{"compound": "Ca-doped polar orthorhombic HfO2 (Pca2₁) with Ca on 3.12% of cation sites and charge-compensating vacancies on 1.56% of O sites", "system": "(111) film at -2% biaxial strain, one quasi-random Hf31CaO63 cell, uniform polarization reversal through the tetragonal structure", "method": "HSE06 on r²SCAN+rVV10 geometries", "remark": "the tetragonal structure is no minimum here, so the path may pass by others", "theoretical band gap (at the transition state) [eV]": 5.47}
{"compound": "Mo(110), with half a layer of O in threefold hollows (2×1)", "system": "C atom (in C5HF6O2; bonded to 3 F and C; one of 2 alike) of reacted hexafluoroacetylacetone (enol) (split into C5HF6O2 (on Mo) and H (on O)), coverage 0.89 per nm²", "method": "RPBE ΔSCF on r²SCAN+rVV10 geometries", "remark": "its lab check passed, but had no case like this; other products may be lower", "binding energy E_b of the carbon 1s level with respect to the Fermi energy after calibration to one experimental line [eV]": 290.96}
{"compound": "single gas-phase pair of neutral V and Kr atoms", "system": "lowest electronic state found, relative to the separate atoms", "method": "scalar-relativistic MP2", "remark": "not checked against measurements", "interaction potential at an internuclear distance of 0.4 Å [eV]": 2727.5, "interaction potential at an internuclear distance of 0.45 Å [eV]": 1917.2, "interaction potential at an internuclear distance of 0.5 Å [eV]": 1394.1, "interaction potential at an internuclear distance of 0.6 Å [eV]": 802.5, "interaction potential at an internuclear distance of 0.7 Å [eV]": 492.0, "interaction potential at an internuclear distance of 0.8 Å [eV]": 308.3}
{"compound": "ScNi4As2", "space_group": "P4_2/mnm", "system": "r2SCAN structure", "method": "hybrid DFT (HSE06)", "ρ₀λ product along a (constant mean free path approximation) [×10⁻¹⁶ Ω m²]": 20.0, "c-axis ρ₀λ figure of merit in the constant-mean-free-path approximation [×10⁻¹⁶ Ω m²]": 10.3, "resistivity times electron mean free path (same λ for all states, from the directional mean of the conductivity) [×10⁻¹⁶ Ω m²]": 15.2}
{"compound": "binding of F⁻ to [Ba(H2O)9]²⁺ in water to give [BaF(H2O)7]⁺ and 2 H2O", "method": "LC-ωPBE-D3(BJ)/SMD//B3LYP-D4 with no outer waters", "remark": "the same calculation in ωB97M-V/SMD missed its lab check; the method's mean absolute error on like measurements is 8.8 log units", "log K for binding at 25 °C": 11.4}
{"compound": "amorphous 2:1:1 indium-gallium-zinc oxide", "system": "In atom (bonded to 6 O; 3.80 Å from the defect) at interstitial H (charge +1; as a hydroxyl; nearest metals Zn at 2.5 Å, In at 2.7 Å, In at 2.8 Å, In at 3.2 Å and In at 3.2 Å)", "method": "LAK on r²SCAN geometries", "remark": "such values missed their lab check, which had only other elements; a learned potential made the glass", "¹¹⁵In C_Q [MHz]": -240}
{"compound": "ScRh3Si7", "space_group": "R-3c", "method": "DFT (r2SCAN)", "lattice parameter a (hexagonal setting) [angstrom]": 7.527, "lattice parameter c (hexagonal setting) [angstrom]": 19.632}
{"compound": "reaction SiCl3CH2CHCH2(a) → SiCl2CH2CHCH2(a) + Cl(a) on δ-Ni2Si(100), Ni termination, b < a < c axis convention", "method": "RPBE//rev-vdW-DF2", "intrinsic activation energy of the surface step, from the adsorbed reactant [eV]": 0.54, "transition-state energy relative to the gas-phase reactant [eV]": 0.13}
{"compound": "gas-phase reaction Zn(OiPr)2 + H2O → Zn(OH)(OiPr) + iPrOH", "method": "transition-state theory on CCSD(T)//PBE0-D3(BJ)", "remark": "not checked against measurements; the saddle lies below the separated products; the reactants first form a complex; the barrier from the reactants' complex may be much higher", "log10 of the pseudo-first-order rate coefficient (s⁻¹) at 200 °C under 100 Pa of the co-reactant": 4.6, "log10 of the pseudo-first-order rate coefficient (s⁻¹) at 300 °C under 100 Pa of the co-reactant": 4.1, "log10 of the pseudo-first-order rate coefficient (s⁻¹) at 400 °C under 100 Pa of the co-reactant": 3.8}
{"compound": "the reaction Rh(CH3C(O)CHC(CH2)O)(acac)2* → Rh(acac)2* + CH3C(O)CHC(CH2)O* on Si-terminated MnP-type RhSi(011) (axes b < a < c)", "system": "acac: acetylacetonate", "method": "rev-vdW-DF2", "remark": "this method puts whole depositions too far uphill", "surface reaction energy ΔE, each adsorbate in its own cell [eV]": -1.48}
{"compound": "otherwise clean silicon (001)-(2×1) surface", "system": "reaction Ge2H5* → GeH2* + GeH3* (decomposition of an adsorbed fragment; the group's GeH3 moves to a surface Si atom that is bonded to its site, and its Ge atom bonds to a surface Si atom that is bonded to its site) at neighbouring atoms of two dimers in one row (Si-Ge2H5 and Si-H), 2.36 nm² cell", "method": "transition-state theory on rev-vdW-DF2//r²SCAN+rVV10", "remark": "r2SCAN+rVV10 missed its lab check on barriers; a state with two lone dangling bonds may have a lower, spin-polarized form", "common logarithm of the reaction rate constant over the barrier (s⁻¹) at T = 400 °C": 10.3, "common logarithm of the reaction rate constant over the barrier (s⁻¹) at T = 600 °C": 10.8, "common logarithm of the reaction rate constant over the barrier (s⁻¹) at T = 800 °C": 11.1, "common logarithm of the reaction rate constant over the barrier (s⁻¹) at T = 1000 °C": 11.4}
{"compound": "amorphous In-Ga-Zn oxide (In:Ga:Zn = 3:1:1)", "system": "In atom (bonded to 6 O; 3.92 Å from the defect) at an O vacancy holding one H (charge -1; as H on metal; the missing O was bonded to 2 In and 2 Zn; nearest metals Ga at 1.6 Å, In at 1.6 Å, Zn at 2.1 Å, Ga at 3.2 Å and Zn at 3.4 Å)", "method": "DFT (r2SCAN)", "remark": "such values missed their lab check, which had only other elements; a learned potential made the glass; it may ionize in a larger cell; metals trap two of the electrons, and in HSE06 such forms are almost never as stable as charge +1", "¹¹⁵In C_Q [MHz]": 158, "EFG asymmetry parameter η": 0.60}
{"compound": "elementary step CH3CHCHC(CH3)O* → CH3CCHC(CH3)O* + H* at the Al/Rh-terminated (110) surface of RhAl", "method": "optB88-vdW//rev-vdW-DF2", "remark": "the same calculation in rev-vdW-DF2 missed its lab check", "intrinsic activation energy of the surface step, from the adsorbed reactant [eV]": 0.92, "transition-state energy relative to the gas-phase reactant [eV]": -0.80}
{"compound": "gas-phase dissociative electron attachment e⁻ + TeH(OEt) → TeH + OEt⁻", "method": "ωB97M-V//ωB97X-D3(BJ)", "remark": "not checked against measurements", "0 K thermochemical threshold energy [eV]": 0.38}
{"compound": "m-hafnium oxide", "system": "carbon–indium defect pair (C(O)–In(Hf)), charge 0, at a 3-fold site of O, C1 symmetry, local vibrational mode: the only one, mainly a stretch of O-C", "method": "DFT (r2SCAN)", "remark": "its lab check passed, but had no case like this", "¹²C→¹³C isotope shift of the harmonic frequency for the defect's C atom [cm^-1]": -20.2, "harmonic isotopic shift on replacing ¹⁶O with ¹⁸O at a site 1.46 Å from the defect's C [cm^-1]": -18.1}
{"compound": "GaAs(110) with Ga-OH and As-H surface groups, one on each top Ga and As atom", "system": "reaction O-H* + HfCl4 → O-HfCl3* + HCl (first ligand exchange), 1.35 nm² cell", "method": "transition-state theory on r²SCAN+rVV10", "remark": "this method missed its lab check on barriers; the products lie above the transition state", "log10 k (s⁻¹) for barrier crossing from the adsorbed state, 100 °C": 6.6, "log10 k (s⁻¹) for barrier crossing from the adsorbed state, 200 °C": 8.0, "log10 k (s⁻¹) for barrier crossing from the adsorbed state, 300 °C": 8.8, "log10 k (s⁻¹) for barrier crossing from the adsorbed state, 400 °C": 9.4}
{"compound": "Mo:ZrO2, monoclinic P21/c, with Mo on 12.5% and compensating vacancies on 6.25% of the cation sites", "system": "stress-free, one quasi-random Zr26Mo4O64 cell", "method": "hybrid DFT (HSE06)", "remark": "not checked against measurements", "pseudocubic lattice parameter, shortest axis [angstrom]": 5.118, "intermediate edge length of the pseudocubic cell [angstrom]": 5.162, "longest pseudocubic lattice constant [angstrom]": 5.383}
{"compound": "amorphous 1:1:2 indium-gallium-zinc oxide", "system": "O atom (bonded to 1 In, 1 Ga and 2 Zn at 1.89 to 2.29 Å), defect-free, quenched sample 1", "method": "DFT (r2SCAN)", "remark": "such values missed their lab check; a learned potential made the glass", "¹⁷O C_Q [MHz]": 4.41, "EFG asymmetry parameter η": 0.70}
{"compound": "otherwise H-covered Si(001)-2×1", "system": "reaction Ge2H6(g) → Ge2H5* + H* (dissociative adsorption; Ge2H5 goes to the Ge atom and H to the Si atom) at the two atoms of one dimer (bare Si and bare Ge), 2.36 nm² cell", "method": "rev-vdW-DF2//r²SCAN+rVV10", "remark": "r2SCAN+rVV10 missed its lab check on barriers", "barrier height referenced to the adsorbed state [eV]": 0.32, "transition state energy with respect to the isolated reactants [eV]": -0.19, "barrier for the reverse reaction [eV]": 1.97, "overall energy barrier (largest rise from any state to a later one) [eV]": 0.32}
{"compound": "an isolated pair of neutral Co and Y atoms", "system": "lowest electronic state found, relative to the separate atoms", "method": "scalar-relativistic ωB97M-V", "remark": "not checked against measurements", "interaction potential at an internuclear distance of 0.6 Å [eV]": 951.7, "interaction potential at an internuclear distance of 0.7 Å [eV]": 532.0, "interaction potential at an internuclear distance of 0.8 Å [eV]": 294.1, "interaction potential at an internuclear distance of 0.9 Å [eV]": 167.9, "interaction potential at an internuclear distance of 1 Å [eV]": 98.47, "interaction potential at an internuclear distance of 1.1 Å [eV]": 58.27}
{"compound": "one Ta atom on free-standing monolayer 1H-MoS2 with O in place of one S of the upper face", "system": "at its deepest site", "method": "r²SCAN+rVV10", "remark": "a lower state that displaces an atom of the sheet isn't counted", "minimum Ta–Mo distance [angstrom]": 2.36}
{"compound": "gas-phase reaction InMe2(NEt2) → InMe2(NHEt) + C2H4", "method": "transition-state theory on ωB97M-V//PBE0-D3(BJ)", "remark": "not checked against measurements", "log10 of the HPL rate constant k∞ in s⁻¹ at 200 °C": -15.6, "log10 of the HPL rate constant k∞ in s⁻¹ at 300 °C": -10.5, "log10 of the HPL rate constant k∞ in s⁻¹ at 400 °C": -6.9}
{"compound": "aqueous Si-Ge scission with H2F3⁻ as the etching species (SiH2(GeH3)-GeH3 cluster for SiGe)", "system": "3 further explicit waters, etchant at 1 mol/L, associative path", "method": "LC-ωPBE-D3(BJ)/SMD//B3LYP-D4", "remark": "this method missed its lab check; the change with temperature is unreliable; ωB97M-V's barriers for Ge and SiGe are far above those from measured etch rates", "log10 of the per-bond transition state theory rate in s⁻¹ at 80 °C in 1 M etchant": -5.1}
{"compound": "gaseous ZnMe(hmds)", "system": "name: (bis(trimethylsilyl)amido)(methyl)zinc", "method": "ωB97M-V//ωB97X-D3(BJ)", "energy change on structural relaxation of the cation after vertical ionization [eV]": -0.47}